Simulation summary

* Ba2Pb3SnS6 (C2, No. 5): PET-MAD-S 1.6 (machine-learned potential) (remark: doubtful: the cell and its end members may not have kept one structure) formation energy referenced to the C2/m phases of Ba5SnS6 and Pb5SnS6 -0.697 meV/atom